DFT results

At the HSE06 hybrid DFT level, the bismuth self-interstitial in tetragonal AgBiF₄ (P4/mmm, no. 123) shows a triple donor level (3+/2+) above E_v of 2.70 eV, a triple donor level (3+/2+) below E_c of 1.11 eV, a double donor level (2+/1+) above E_v of 2.87 eV and a double donor level (2+/1+) below E_c of 0.94 eV.
According to r²SCAN+rVV10 with HSE06 band edges, the NbPd₃(112)/orthorhombic bismuth vanadate (010) interface (remark: this method failed a lab check: a barrier's change between two metals on one substrate) has an n-type Schottky barrier of 0.54 eV.
According to r²SCAN + SOC, ZrFe2P2 (P-3m1) has an orbital contribution to the Fe magnetic moment with spins oriented along [0.50 1 −0.14] of 0.056 Bohr magnetons and a m_L(Fe) with spins along the a direction of 0.052 Bohr magnetons.
According to r²SCAN+rVV10, rhombohedral HgIn₄P₄S (R3m, no. 160) has an rms thermal displacement of S atoms parallel to c at 298 K of 0.109 Å and a root-mean-square displacement of sulfur perpendicular to the c axis at 298 K of 0.128 Å.
According to HSE06 hybrid DFT, the carbon–aluminum complex (C_{O}–Al_{Si}) in alpha-quartz O₂Si (remark: Al_Si–C_O(-1) is lower with its parts further apart) has an E_b (energy cost of separating the pair) for Al_{Si}′ + C_{O}× → (Al_{Si}–C_{O})′ of -0.42 eV.
At the r2SCAN meta-GGA level, tetragonal As₃AuLa₂Pd₄ (P4̄m2, no. 115) shows a modulus of the gold nuclear quadrupole coupling e²Qq/h of 174 MHz and a highest nuclear quadrupole resonance frequency of gold of 87.1 MHz.
At the r2SCAN meta-GGA level, Fe3Ir (P2/m) shows an EFG tensor eigenvalue V_zz for Ir of -6.16 ×10²¹ V/m², a η_Q(Ir) of 0.04, a modulus of the iridium nuclear quadrupole coupling e²Qq/h of 122 MHz and a highest nuclear quadrupole resonance frequency of iridium of 60.8 MHz.
According to r2SCAN meta-GGA, the oxygen–niobium complex (Oᵢ–Nb_{Hf}) in monoclinic HfO₂ (remark: the host may rearrange around Nb_Hf–O_i(-3)) has an E_b (energy cost of separating the pair) for Nb_{Hf}′ + Oᵢ′′ → (Nb_{Hf}–Oᵢ)′′′ of -0.06 eV.
At the r2SCAN meta-GGA level, monoclinic Ag₂IrMg₈ (C2/m, no. 12) shows an EFG tensor eigenvalue V_zz for Ir of -6.74 ×10²¹ V/m², a η_Q(Ir) of 0.31, a modulus of the iridium nuclear quadrupole coupling e²Qq/h of 133 MHz and a highest nuclear quadrupole resonance frequency of iridium of 67.5 MHz.
At the r2SCAN meta-GGA level, recoil-free γ-ray resonance absorption by iridium-193 in tetragonal B₂CoIrY (I4̄m2, no. 119) shows a nuclear quadrupole splitting of Ir of 3.68 mm/s, an EFG tensor eigenvalue V_zz for Ir of 23.9 ×10²¹ V/m² and a η_Q(Ir) of 0.00.
According to HSE06 hybrid DFT, Y vacancy in YPtSb (F-43m) has an acceptor level (0/1-) above E_v of 0.01 eV, an acceptor level (0/1-) below E_c of 0.78 eV, a double acceptor level (1-/2-) above E_v of 0.05 eV, a double acceptor level (1-/2-) below E_c of 0.74 eV, a triple acceptor level (2-/3-) above E_v of 0.11 eV and a triple acceptor level (2-/3-) below E_c of 0.68 eV.
According to r2SCAN meta-GGA, tetragonal EuOsRhSi₂ (I4̄m2, no. 119) has an EFG tensor eigenvalue V_zz for Os of 9.47 ×10²¹ V/m² and a η_Q(Os) of 0.00.
According to HSE06 + SOC, the InP₀.₆₂₅As₀.₃₇₅/AlSb₀.₅₆₂₅P₀.₄₃₇₅ heterojunction on InP(001) (remark: the electron barrier from the first layer into the second and hole barrier from the first layer into the second missed their lab checks) has an E_c(AlSb0.5625P0.4375) - E_c(InP0.625As0.375) of 0.663 eV.
According to r²SCAN with HSE06 band edges, a hafnium vacancy in triclinic CaHfO₇Ti₂ (P1̄, no. 2) (Wyck. 2i, x/a = 0.25, y/b = 1.0, z/c = 0.48) has a ZPL for capture of a valence-band hole (initial charge state -1) of 2.37 eV.
At the r2SCAN meta-GGA level, the 193Ir Mössbauer spectrum of LaRhIr (Imma) shows a nuclear quadrupole splitting of Ir of -3.85 mm/s, an EFG tensor eigenvalue V_zz for Ir of -24.9 ×10²¹ V/m² and a η_Q(Ir) of 0.14.
At the r²SCAN+rVV10 level, rhombohedral Ge₃Te₄ (R3̄m, no. 166) shows a lowest plasmon excitation energy of 16.79 eV and an energy width ΔE of the hyperbolic window of 0.00 eV.
At the r²SCAN with HSE06 band edges level, a tin-on-barium antisite in perovskite BaO₃Sn (defect formation energy minimized over growth conditions) (remark: further charges may be stable) shows an E_form at the VBM (q = +1) of -0.14 eV.
At the r²SCAN with hybrid band edges level, gallium nitride with a Ba₀.₇Sc₀.₃O₁.₁₅ overlayer (remark: a learned potential made the glass; this method missed its lab check) shows an E_v(GaN) - E_v(Ba₀.₇Sc₀.₃O₁.₁₅) of 0.187 eV.
According to r²SCAN + SOC, monoclinic HfMn₂Te₄ (C2/m, no. 12) has an orbital contribution to the Mn magnetic moment with spins oriented along [0.07 0 1] of 0.041 Bohr magnetons and an orbital contribution to the Mn magnetic moment with spins oriented along [1 0 0.71] of 0.028 Bohr magnetons.
At the r²SCAN+U+rVV10 level, arupite (Ni₃(PO₄)₂·8H₂O) (300 K) shows a median lifetime of phonons carrying heat along the best-conducting direction of 5.7 ps.
According to r²SCAN with HSE06 band edges, a tungsten atom occupying a titanium lattice site in tetragonal BaO₃Ti (P4mm, no. 99) (defect formation energy minimized over growth conditions) (remark: further charges may be stable; By its imaginary polar vibration the perfect crystal would distort at 0 K, and these numbers are for the undistorted form) has an E_form at the VBM (q = +2) of -5.79 eV and an E_form at the VBM (q = +1) of -2.67 eV.
At the r²SCAN+rVV10 level, hexagonal Ba₅Sb₃ (P6₃/mcm, no. 193) shows a magnetic moment of 0.00 μ_B/atom.
At the r2SCAN meta-GGA level, PdPtZn3 (Cmcm) shows an EFG tensor eigenvalue V_zz for Pt of -6.26 ×10²¹ V/m² and a η_Q(Pt) of 0.07.
According to r2SCAN meta-GGA, recoil-free γ-ray resonance absorption by iridium-193 in monoclinic IrLaSr (P2₁/m, no. 11) has a nuclear quadrupole splitting of Ir of -0.66 mm/s, an EFG tensor eigenvalue V_zz for Ir of -4.24 ×10²¹ V/m² and a η_Q(Ir) of 0.29.
At the r2SCAN meta-GGA level, monoclinic Ca₃Ge (P2₁/m, no. 11) shows a DOS at the Fermi level of 0.06 per eV per atom and a bare Sommerfeld coefficient of 0.60 mJ/(mol K²).
According to r²SCAN+rVV10, amorphous Sb38S62 has an average S Born effective charge Z* of -1.81 e and an average Sb Born effective charge Z* of 2.95 e.
According to r2SCAN meta-GGA, CoIr (P-6m2) has a modulus of the iridium nuclear quadrupole coupling e²Qq/h of 8.82 MHz and a highest nuclear quadrupole resonance frequency of iridium of 4.41 MHz.
At the r2SCAN meta-GGA level, orthorhombic Al₃Mn₂V₃ (Immm, no. 71) shows a ΔE_hull of 34 meV/atom.
According to HSE06 hybrid DFT, trigonal Cl₆Cs₂LiNi (P3̄m1, no. 164) has a maximum absolute local magnetic moment on Ni (atomic-sphere integration) of 1.24 Bohr magnetons.
At the r²SCAN with HSE06 band edges level, a holmium atom occupying a sodium lattice site in monoclinic MgNa₄O₆Te (C2, no. 5) (Wyckoff position 2b at (0, 0.16, 0.5), most favourable chemical potential limit for the defect) (remark: further charges may be stable) shows an E_form at the VBM (q = +1) of -0.55 eV.
According to r2SCAN meta-GGA, amorphous Sc2O3 on monolayer WSe2 (remark: a learned potential made the glass; this method failed its lab check) has an insulator mass density ρ of 3.718 g/cm^3 and an optical dielectric constant of the insulator of 4.258.
At the r²SCAN + SOC level, hexagonal Mn₃Nb₂Ru (P6₃/mmc, no. 194) shows a magnetic anisotropy energy density of 0.12 MJ/m³ and a magnetic anisotropy ΔE of 0.022 meV per magnetic atom.